RPBE ΔSCF on r2SCAN+rVV10 geometries predicts that a surface Ta atom (bonded to H and 10 Ta, and to N and Si of the adsorbate; 0.2 Å above the adsorbate-free surface's top heavy atom) beside reacted trisilylamine (split into H3NSi3 (on Ta) and 6 × H (on Ta)) on bare Ta(110) (coverage 0.81 per nm²) (remark: its lab check passed, but had no case like this; other products may be lower) has a Ta 4f7/2 BE (vs. EF, one-point calibration to experiment) of 22.45 eV and a Ta 4f7/2 relative binding energy (substrate line set to zero) of 0.88 eV.